Simulation summary

dielectric-dependent PBE0 predicts that the amorphous B0.9Al0.1O1.5–single-layer WS2 interface (remark: a learned potential made the glass; this method failed its lab check) has a calculated Eg,ins of 10.032 eV.
dielectric-dependent PBE0 gives the amorphous La0.7Al0.3O1.5–InSb interface (remark: a learned potential made the glass; this method failed its lab check) a calculated Eg,ins of 5.506 eV.
dielectric-dependent PBE0 predicts that the amorphous Ti0.6Al0.4O1.1N0.47–Si interface (remark: a learned potential made the glass; this method failed its lab check) has a calculated Eg,ins of 3.611 eV.
dielectric-dependent PBE0 gives the amorphous InTaO4–GaN interface (remark: a learned potential made the glass) a calculated Eg,ins of 4.713 eV.
dielectric-dependent PBE0 predicts that the amorphous Pr0.7Zr0.3ON0.43–GaN interface (remark: a learned potential made the glass; 4f levels left out) has a calculated Eg,ins of 3.494 eV.
dielectric-dependent PBE0 predicts that amorphous Y0.6Lu0.4O1.5 on GaP (remark: a learned potential made the glass; this method failed its lab check) has a calculated Eg,ins of 5.428 eV.
dielectric-dependent PBE0 predicts that the amorphous Ti0.8Y0.2O1.9–GaN interface (remark: a learned potential made the glass) has a calculated Eg,ins of 4.926 eV.
dielectric-dependent PBE0 predicts that the amorphous Sc0.8Y0.2O1.5–SiGe3 interface (remark: a learned potential made the glass; this method failed its lab check) has a calculated Eg,ins of 5.954 eV.